First-principles data

trigonal NaFe2Al3O9 in P-3 / r²SCAN / formation enthalpy -2.40 eV per atom
DyIr2B2 in Fddd / PBE / formation enthalpy -0.74 eV per atom
tetragonal K5AuSn4 in I-4 / r²SCAN / formation enthalpy -0.33 eV per atom
LaBS3 in Pna21 / PBE / formation enthalpy -1.34 eV per atom
cubic LuCo2Al in Fm-3m / r²SCAN / formation enthalpy -0.29 eV per atom
monoclinic Ni2VSe4 in C2/m / r²SCAN / formation enthalpy -0.55 eV per atom
monoclinic Mg2P3Br in C2/c / r2SCANh / formation enthalpy -0.78 eV per atom
rhombohedral MgAl2ZrN4 in R3m / r²SCAN / formation enthalpy -1.57 eV per atom
monoclinic Na2ZnTiO4 in P21 / r²SCAN / formation enthalpy -2.39 eV per atom
LaPtSb in F-43m / r²SCAN / formation enthalpy -1.29 eV per atom
hexagonal KHgSb in P63/mmc / HSEsol / formation enthalpy -0.43 eV per atom
monoclinic KLiAg2S2 in P21/m / r2SCAN+rVV10 / formation enthalpy -0.74 eV per atom
orthorhombic K2NaAlP2 in Ibam / r2SCAN+rVV10 / formation enthalpy -0.71 eV per atom
ZrCuSiAs-type LaMnAsO in P4/nmm / r²SCAN / formation enthalpy -2.20 eV per atom
hexagonal ErAgGe in P-62m / PBE / formation enthalpy -0.65 eV per atom
rhombohedral Nb3C in R-3c, non-spin-polarized / r²SCAN / formation enthalpy -0.28 eV per atom